PBEsol predicts that the (101) NiIr$_2$Sc$_3$ surface (P4/mmm) (12.0 Å film) has a WF of 3.4 eV.